crystal	system	functional	remark	+2/+1 trap level above the valence band edge of amorphous InGaZnO4 [eV]	+1/0 trap level above the valence band edge of amorphous InGaZnO4 [eV]
O vacancy with added NH near the interface of amorphous SiO2 on amorphous InGaZnO4	a-InGaZnO4 side of interface 2, d = 0.7 Å	DFT-r2SCAN	one site in one model; a metastable level in HSE06; the glass itself may hold the carrier; the passivant doesn't stay bonded at the defect; the same calculation in HSE06 missed its lab check	0.83	0.29